First-principles data

When Gd-substituted Pbca ZrO2 (antipolar orthorhombic), Gd/(all cations) = 6.25%, compensating O vacancy site fraction = 1.56% (in-plane cell vectors of the polar phase's (001) plane scaled by -2% biaxial strain, own orientation of lowest energy, one special quasi-random Zr30Gd2O63 cell) is calculated with r2SCAN+rVV10, the mean Bader charge of Gd is 2.19 e, the mean Bader charge of Zr is 2.68 e and the mean Bader charge of O is -1.35 e.
When the reaction O-H* + Ru(EtCp)2 → O-Ru(EtCp)* + EtCpH (Ru(EtCp)2 = bis(ethylcyclopentadienyl)ruthenium) at a full inhibitor layer of bis(dimethylamino)dimethylsilane (bound by SiMe2(NMe2)2 + H* → SiC4H12N* + C2H7N; 2.3 per nm²), less one molecule per cell, on hydroxylated m-ZrO2(-111) with 4.5 bridging OH/nm² (in-plane cell area 1.33 nm², pressure of the gas 10 Pa) is calculated with transition-state theory on ωB97M-V//r2SCAN+rVV10 (remark: not checked against measurements; with estimated vibrations), the Arrhenius activation energy of the reaction from the adsorbed state (250 °C) is 3.03 eV, the log10 of the rate constant of the reaction from the adsorbed state in s⁻¹ (250 °C) is -16.7, the log10 of the reverse rate constant in s⁻¹ (250 °C) is 5.1 and the log10 of the reaction probability per collision (250 °C) is -23.1.
When the reaction MoCp(CO)2(NO)* → MoCp(CO)(NO)* + CO* on Mo(110) precovered with 11.4 O per nm² (supercell area of 1.75 nm²) is calculated with RPBE//rev-vdW-DF2 (remark: this method puts whole depositions too far uphill; the layer rearranges into a higher form than its reference, and a lower one may exist; the layer has a lower arrangement that the search missed), the reaction energy (each species adsorbed separately) is -0.80 eV.
When the C_O defect in monoclinic HfZrO4 (space group P21) (ordered alloy, 2a site coordinated by 2 Zr, 2 Hf and 4 O at an average distance of 2.38 Å) is calculated with G0W0@r2SCAN + r2SCAN relaxation energies (remark: the host's gap may be too narrow; not converged with the cell's size; not checked against measurements), the transition level above valence band (+3/+1) is 2.97 eV and the transition level above valence band (-1/-2) is 3.01 eV.
When the reaction NMe3 → C3H9N* (in which the surface's N-Si bond parts; NMe3 = trimethylamine) on amorphous Si3N4 with 4.3 NH2 and 4.3 NH per nm² (1.16 nm² cell, gas at 10 Pa) is calculated with transition-state theory on r2SCAN+rVV10 (remark: this method missed its lab check on sticking probabilities; its edge-sharing tetrahedra may be unusually reactive; one patch of a glass that a learned potential made; other bonds change too; the product can fall back, so it assumes a further step that takes 1 s; the slab has a lower form), the log10 of the net rate per site in s⁻¹, ignoring competing reactions (150 °C) is -9.8, the log10 of the net rate per site in s⁻¹, ignoring competing reactions (250 °C) is -10.0, the log10 of the net rate per site in s⁻¹, ignoring competing reactions (350 °C) is -10.6 and the log10 of the net rate per site in s⁻¹, ignoring competing reactions (450 °C) is -11.0.
We ran DFT-r2SCAN on the W_Si defect in sinoite (Si2ON2) (remark: this charge state isn't settled) and found that its distance from the W atom to its nearest neighbour, O (charge -2) is 1.75 Å, its displacement of the W atom from the lattice site (charge -2) is 0.77 Å, its distance from the W atom to its nearest neighbour, O (charge -3) is 1.95 Å and its displacement of the W atom from the lattice site (charge -3) is 0.74 Å.
When one impact of a neutral 5 eV Cl atom on Si(100)-2×1 fully covered by Cl-Si-Si-Cl dimers (incident along the normal, aimed at a point 0.1 Å from the highest Si atom, on a line that passes 0.75 Å from Cl 1.9 Å above the top and 0.10 Å from Si at the top, slab at 0 K) is calculated with r2SCAN molecular dynamics (remark: one trajectory, not a mean), the kinetic energy of the atoms that stay (at the run's end, after 345 fs) is 2.78 eV, the gain in potential energy (at the run's end, after 345 fs) is 1.75 eV and the energy carried off by the damping that stands for the surrounding solid (at the run's end, after 345 fs) is 0.37 eV.
When Sb on Si's site in alpha-quartz SiO2 (space group P3221) (charge 0, spin 1/2, about C1 symmetry, nucleus: O with 1 Si at 1.62 Å and 1 Sb at 1.90 Å, 1.9 Å from the atom with the most spin) is calculated with DFT-HSE06, the principal ¹⁷O hyperfine value (smallest in size) is -29.8 MHz, the principal ¹⁷O hyperfine value (middle in size) is -30.0 MHz, the principal ¹⁷O hyperfine value (largest in size) is -52.5 MHz and the core-polarization part of the isotropic ¹⁷O hyperfine coupling is 5.01 MHz.
We ran r2SCAN-D4//ωB97X-D3(BJ) on the gas-phase dissociation GaMe(tBu) → GaMe + tBu (remark: not checked against measurements) and found that its bond dissociation energy at 0 K is 0.92 eV.
We ran DFT-r2SCAN on Ge solute in tetragonal CuAl2 (space group I4/mcm) (chemical-potential range limited by precipitation of the pure elements or by vacancies forming spontaneously, without other compounds as competing phases) (remark: this method missed its lab check) and found that its equilibrium activation energy of diffusion by Al vacancies, from its most stable site (Cu-rich) is 1.67 eV and its equilibrium activation energy of diffusion by Al vacancies, from its most stable site (Al-rich) is 1.91 eV.
We ran DFT-r2SCAN on cleavage along the (311) plane of cubic CaF2 (space group Fm-3m) (C1 fluorite lattice, split along a corrugated surface, halves meshing to a depth of 0.82 Å, each face ending in F atoms) and found that its longitudinal elastic stiffness along the plane's normal is 156 GPa.
We ran RPBE on rescaled rev-vdW-DF2 geometries on a substitutional In atom in the top layer of Ru(10-10) (remark: the same calculation in rev-vdW-DF2 missed its lab check on pure metals) and found that its substitution energy (In taken from gaseous InH3 minus 3/2 H2, Ru returned to solid Ru) is -2.95 eV and its segregation energy (from the like site 4.6 Å deep, negative if this site is favored) is -2.38 eV.
When the aqueous cleavage of the Si-O bond of Si(OH)3-OSi(OH)3 (a cluster model of SiO2) by HF2⁻ (6 further explicit waters, etchant at 1 mol/L, associative path) is calculated with PBE0-D3(BJ)/SMD//B3LYP-D4 (remark: this method missed its lab check), the Gibbs energy of the reactant complex relative to the separated reactants (25 °C) is -10.5 kJ/mol, the Gibbs energy of the first transition state relative to the separated reactants (Si-F forms, 25 °C) is 41.0 kJ/mol, the Gibbs energy of the intermediate relative to the separated reactants (adduct, 25 °C) is 15.0 kJ/mol, the Gibbs energy of the second transition state relative to the separated reactants (Si-O breaks and H transfer, 25 °C) is 33.0 kJ/mol and the Gibbs energy of the product complex relative to the separated reactants (25 °C) is -6.7 kJ/mol.
We ran ωB97M-V//ωB97X-D3(BJ) on the gas-phase dissociation V(OiPr)2⁻ → V(OiPr) + OiPr⁻ (remark: not checked against measurements) and found that its dissociation energy at 0 K is 3.52 eV.
When SiH3SiH2SiH2(ads) → SiH3SiH2(ads) + SiH2(ads) on Si-terminated t-MoSi2(112) is calculated with harmonic transition-state theory on r2SCAN+rVV10//rev-vdW-DF2 (remark: the same calculation in rev-vdW-DF2 missed its lab check on barriers), the log10 of the forward rate constant in s⁻¹ (200 °C) is 6.1, the log10 of the forward rate constant in s⁻¹ (300 °C) is 7.2, the log10 of the forward rate constant in s⁻¹ (400 °C) is 8.0 and the log10 of the backward rate constant in s⁻¹ (300 °C, per site at unit coverages) is 1.9.
When the decomposition AlBrCl* → AlCl* + Br* over Al-terminated γ-TiAl(110) is calculated with harmonic transition-state theory on rev-vdW-DF2 (remark: this method missed its lab check on barriers), the log10 of the forward rate constant in s⁻¹ (200 °C) is 9.6, the log10 of the forward rate constant in s⁻¹ (300 °C) is 10.1, the log10 of the forward rate constant in s⁻¹ (400 °C) is 10.5 and the log10 of the backward rate constant in s⁻¹ (300 °C, per site at unit coverages) is 11.5.
When a P4mm PbTiO3(001) slab between two SrO-terminated SrRuO3(001) electrodes held at the same potential (17 cation planes thick, ending in TiO2, cubic perovskite SrRuO3 strained to fit the film, abrupt single-domain model, with Hf in place of all the outermost cations at its top interface, at the top electrode) is calculated with TASK on r2SCAN+rVV10 geometries (remark: the same calculation in r2SCAN+rVV10 missed its lab check; sensitive to spin; a band edge is near the Fermi level in r2SCAN+rVV10, so carriers may spill into the film; carriers spilled into the film in r2SCAN+rVV10, so barriers and fields reflect a pinned band edge, not the interface; includes any change in the interface's bonding), the change in the electron barrier on polarization switching (pointing away from the electrode minus toward it) is 0.95 eV.
We ran B2GP-PLYP-D3(BJ)//ωB97X-D3(BJ) on the electron-induced dipolar dissociation of gaseous Nb(OH)4 into Nb(OH)3⁺ and OH⁻ (remark: not checked against measurements) and found that its thermochemical threshold energy at 0 K is 8.97 eV.
We ran ωB97M-V//ωB97X-D3(BJ) on gaseous Ge(OH)(hfac) (name: (hexafluoroacetylacetonato)(hydroxo)germanium) and found that its O 2p share of the orbital emptied by vertical ionization is 40 %, its Ge 4s share of the orbital emptied by vertical ionization is 27 %, its Ge 4p share of the orbital emptied by vertical ionization is 18 %, its C 2p share of the orbital emptied by vertical ionization is 10 % and its root-mean-square radius of the orbital emptied by vertical ionization is 2.0 Å.
We ran scalar-relativistic r2SCAN on the isolated neutral Ar–Re diatomic system (lowest-energy state found, separate α and β spatial orbitals) and found that its expectation value of S² (1.3 Å apart) is 3.77, its expectation value of S² (1.4 Å apart) is 3.77, its expectation value of S² (1.5 Å apart) is 3.78, its expectation value of S² (1.6 Å apart) is 3.78, its expectation value of S² (1.8 Å apart) is 3.79 and its expectation value of S² (2 Å apart) is 8.78.
We ran DFT-HSE06 on Ge on Al's site next to O on N's site in wurtzite AlN (space group P63mc) (in its lowest form at each charge) (remark: the pair may not be bound; not checked against measurements) and found that its change in formation energy at a hydrostatic volume change of -1.5% (charge +2, Fermi level at the valence band top) is 21 meV, its change in formation energy at a hydrostatic volume change of +1.5% (charge +2, Fermi level at the valence band top) is -20 meV, its change in formation energy at -2% biaxial strain in the (001) plane (charge +2, Fermi level at the valence band top) is -326 meV, its change in formation energy at +2% biaxial strain in the (001) plane (charge +2, Fermi level at the valence band top) is 331 meV, its change in formation energy at -1% strain under uniaxial stress along [100] in the most favourable orientation (charge +2, Fermi level at the valence band top) is -67 meV and its change in formation energy at +1% strain under uniaxial stress along [100] in the most favourable orientation (charge +2, Fermi level at the valence band top) is 64 meV.
When a 180° domain wall on the (010) plane of Pca2_1 Hf0.964Y0.018Nb0.018O2 (tetragonal mode changing sign across the wall, no offset between polar layers, locally Pbca, one random occupation of a 168-site cell) is calculated with r2SCAN+rVV10 (remark: not checked against measurements; its three steps pass no Y), the mean barrier for the wall to move one step, held flat (with oxygen crossing the cation plane) is 275 mJ/m².
When the isolated neutral Ca–Hf diatomic system (lowest-energy electronic solution found, head-on encounter, energy as E_CM) is calculated with scalar-relativistic CCSD(T) (remark: not checked against measurements; lacks spin-orbit coupling, which matters here), the distance of closest approach (at 1 eV) is 2.430 Å, the distance of closest approach (at 3 eV) is 2.085 Å, the distance of closest approach (at 10 eV) is 1.689 Å, the distance of closest approach (at 30 eV) is 1.389 Å and the distance of closest approach (at 100 eV) is 1.084 Å.
We ran BEEF-vdW on rescaled rev-vdW-DF2 geometries on Ga in place of one W atom 1.5 Å below the W(100) surface (remark: the same calculation in rev-vdW-DF2 missed its lab check on pure metals) and found that its substitution energy (Ga taken from gaseous GaH3 minus 3/2 H2, W returned to solid W) is -0.40 eV and its segregation energy (from the like site 4.6 Å deep, negative if this site is favored) is -0.19 eV.